Computed values

DD-RSH-CAM predicts that Pt on W's site in 2H-WSe2 [P63/mmc] has a shortest Pt–Se separation, defect charge -2 of 2.41 Å and a Pt displacement from the ideal lattice site, charge state -2 of 0.72 Å.